Formula & Symmetry & Case & Theory & Remark & Energy of substitution [eV] \\
\hline
Cu2Sn & No. 129 & As at the Sn position, substituted fraction x = 1/8 & r2SCAN+SOC & doubtful: it includes the strain energy of another functional's geometry & 0.13 \\